DFT results

1. TaC (Fm-3m), free-standing 2.97 nm thick (111) film, 23 atomic layers, both faces Ta-terminated, 300 K, current along [10-1], by projection on atomic spheres: DFT (r2SCAN) share of the ballistic conductance carried by surface states (over 75% of their weight within 5 Å of the surface) 6 %